Simulation summary

r2SCAN predicts that Fe₃Sc₂Si in P6₃/mmc has an average 400–700 nm optical absorption per particle volume for a small spherical nanoparticle in water of 14.2 μm² per μm³.
PBEsol gives chromium aluminium carbide MAX phase in P6₃/mmc (wavelength: 633, thickness: 10) an average 400–700 nm optical absorption per particle volume for a small spherical nanoparticle in water of 9.9 μm² per μm³, an average 700–1350 nm optical absorption per particle volume for a small spherical nanoparticle in water of 7.0 μm² per μm³ and an imaginary part of the interband dielectric function averaged over 800–2500 nm of 24.5.
PBEsol gives Ca₃GeN in Pm3̄m (wavelength: 633, thickness: 10) an average 400–700 nm optical absorption per particle volume for a small spherical nanoparticle in water of 7.9 μm² per μm³, an average 700–1350 nm optical absorption per particle volume for a small spherical nanoparticle in water of 16.63 μm² per μm³ and an imaginary part of the interband dielectric function averaged over 800–2500 nm of 11.6.
r2SCAN predicts that VFeLaCaO₆ in Pc has an average 400–700 nm optical absorption per particle volume for a small spherical nanoparticle in water of 3.2 μm² per μm³.
r2SCAN predicts that Ga₂CoY in Cmcm (wavelength: 633, thickness: 10) has an average 400–700 nm optical absorption per particle volume for a small spherical nanoparticle in water of 15.5 μm² per μm³, an average 700–1350 nm optical absorption per particle volume for a small spherical nanoparticle in water of 5.9 μm² per μm³ and an imaginary part of the interband dielectric function averaged over 800–2500 nm of 33.0.
r2SCAN predicts that Ir₆Ca₄O₁₉ in I23 has an average 400–700 nm optical absorption per particle volume for a small spherical nanoparticle in water of 15.9 μm² per μm³.
r2SCAN predicts that TiVS3 in P21/m has an average 400–700 nm optical absorption per particle volume for a small spherical nanoparticle in water of 11.5 μm² per μm³.
r2SCAN predicts that GaY₃C in Pm3̄m has an average 400–700 nm optical absorption per particle volume for a small spherical nanoparticle in water of 12.0 μm² per μm³.
r²SCAN+rVV10 predicts that Sb₈Te₃ in R3̄m has an average 400–700 nm optical absorption per particle volume for a small spherical nanoparticle in water of 7.2 μm² per μm³.
r²SCAN+rVV10 gives half-Heusler yttrium platinum bismuth an average 400–700 nm optical absorption per particle volume for a small spherical nanoparticle in water of 10.8 μm² per μm³.
PBEsol predicts that Ti2NbBi in P42/mmc (wavelength: 633, thickness: 10) has an average 400–700 nm optical absorption per particle volume for a small spherical nanoparticle in water of 12.9 μm² per μm³, an average 700–1350 nm optical absorption per particle volume for a small spherical nanoparticle in water of 4.62 μm² per μm³ and an imaginary part of the interband dielectric function averaged over 800–2500 nm of 38.3.
PBEsol gives Ag₃O in P3̄1m (wavelength: 633, thickness: 10) an average 400–700 nm optical absorption per particle volume for a small spherical nanoparticle in water of 15.8 μm² per μm³, an average 700–1350 nm optical absorption per particle volume for a small spherical nanoparticle in water of 4.9 μm² per μm³ and an imaginary part of the interband dielectric function averaged over 800–2500 nm of 10.9.